First-principles data

HSE gives a film, in (010) orientation, of GdSi (≈8-Å-thick layer) a magnetic moment of 3.8 μB/atom.